## Ba3S2Se in P-3m1
DFT (r2SCAN) results
bulk modulus B: 43 GPa

## Y₃NbO₇ in Cmcm, #63
SevenNet-l3i5 (machine-learned potential) results
bulk modulus B: 138 GPa